Calculated properties

compound; symmetry; system; theory; isotropic ¹⁷O hyperfine coupling a [MHz]; axial ¹⁷O hyperfine coupling b (A∥ = a + 2b) [MHz]; quadrupole coupling eQVzz/h of ¹⁷O [MHz]; field-gradient asymmetry η; net spin on the atom (in its Voronoi cell) [electrons]; net s spin on the atom (in its PAW sphere) [electrons]
InGaZnO4; #10; substitutional lithium impurity at the zinc site, Ga and Zn ordered in rows, charge +1, spin 1, about C1 symmetry, nucleus: O with 1 Li at 1.95 Å and 3 In at 2.14 to 2.16 Å, 2.83 Å from the atom with the most spin; HSE06; -5.29; 3.34; 2.07; 0.31; 0.073; 0.002